Simulation summary

TASK predicts that a Si vacancy near the interface of Si2N2O on Si(001) (9.0 Å into the Si from interface 2, at a site bonded to 4 Si) (remark: one site in one model; one charge is only metastable; a nearby site is lower; a lower state of another sort isn't counted; the same calculation in HSE06 missed its lab check) has a (+2/+1) charge transition level above the Si VBM of -0.32 eV. r2SCAN predicts that P on Si's site with added H near the interface of SiO2 on Si(001) (model 3) (3.4 Å into the Si from interface 1) (remark: one site in one model; a metastable level in HSE06; the same calculation in HSE06 missed its lab check) has a (+2/+1) charge transition level above the Si VBM of 0.18 eV. r2SCAN predicts that Sb_Si at a Si dangling bond with two Si and one O back-bonds near the Si(001)/Al2O3 interface (d = 0.6 Å into Si, interface 2: lower Si(001)/Al2O3) (remark: one site in one model; one charge is only metastable; the same calculation in HSE06 missed its lab check) has a (0/-1) charge transition level above the Si VBM of -0.06 eV and a (-1/-2) charge transition level above the Si VBM of 0.83 eV. HISS gives an O vacancy near the interface of Si4O5N2 on Si(001) (4.8 Å into the amorphous Si4O5N2 from interface 2, at a site bonded to 2 Si) (remark: one site in one model; one charge is only metastable; its rebonding leaves an atom further out short of a bond; not converged with the cell's size; the same calculation in HSE06 missed its lab check) a (+2/0) charge transition level above the Si VBM of -0.03 eV.